Within a constant relaxation time in r2SCAN, PtI2 (P21/c) (temperature: 300, doping: 18) is found to have an n-type Seebeck coefficient S at 10¹⁸ cm⁻³ and 300 K (CRTA) of -476 uV/K and a p-type Seebeck coefficient S at 10¹⁸ cm⁻³ and 300 K (CRTA) of 589 uV/K.